DFT results

| Formula | System | Method | Remark | Result |
|---|---|---|---|---|
| bare Cu(111) | ordered monolayer of the amine C8H19N (R-NH2 → RNH2*, R = octyl) | r2SCAN+rVV10 on rev-vdW-DF2 geometries | this kind of calculation missed its lab check; at one density or more, not every molecule is bonded to the surface | packing density with the lowest energy per molecule (out of 3.64, 4.55 and 5.21) 3.64 molecules/nm² |
| unmodified HfO<sub>2</sub>(-111) in the monoclinic phase | ordered monolayer of the thiol C12H10S (R-SH → RS* + H*, R = biphenyl-4-yl, H* on a surface anion) | BEEF-vdW on rev-vdW-DF2 geometries | this kind of calculation missed its lab check; at one density or more, protons moved, so the layer isn't quite the equation's product | packing density with the lowest energy per molecule (out of 2.29 and 4.58) 2.29 molecules/nm² |
| pristine (0001) face of the α polymorph of Al<sub>2</sub>O<sub>3</sub> | ordered monolayer of the amine C6H7N (R-NH2 → RNH2*, R = phenyl) | BEEF-vdW on rev-vdW-DF2 geometries | this kind of calculation missed its lab check | packing density with the lowest energy per molecule (out of 2.56, 3.41 and 5.11) 3.41 molecules/nm² |